amorphous GeS2, reaction S-S + NH3 → S-NH2 + H-S of one molecule with one S-S bond, at one 2.06 Å bond picked as typical, with the attacked S bonded to 1 S and 1 Ge, and the leaving S to 1 S and 1 Ge at an angle of 94° to the bond, in the product
functional: r²SCAN+rVV10
remark: a learned potential made the glass
distance between the attacked and leaving S atoms: 3.18 Å
internuclear distance r between the attacked sulfur and the nitrogen of the attacking molecule: 1.71 Å
distance d(N–H) between the molecule's N and the H being transferred: 4.21 Å
d(S_leaving–H_transferred): 1.35 Å